Computed values

1. SnHfO3 (space group Pm-3m): LAK theoretical direct gap E$_{g}$,dir 2.346 eV
2. WMoO$_{6}$ (space group P4mm), biaxially strained by -2.4% in the (001) plane: DFT-PBEsol (remark: doubtful: the gap is so narrow that the bands may be crossed or inverted) theoretical bandgap 0.11 eV
3. B2 TaMo: DFT-PBEsol electronic DOS in a window of about ±0.2 eV centered on the Fermi energy 0.600 states/eV per atom, average electron speed at the Fermi level 7.894 10⁵ m/s, polycrystalline shear modulus in the Voigt-Reuss-Hill approximation 90.29 GPa, Young's modulus E in the Hill approximation 241.3 GPa, elastic stiffness coefficient c$_{11}$ 404.2 GPa, elastic stiffness coefficient c$_{12}$ 166.4 GPa
4. Cd$_{2}$Zn$_{2}$S$_{3}$Se (space group R3m), -1.5% strain applied along the [0001] axis: r2SCANh theoretical bandgap 1.63 eV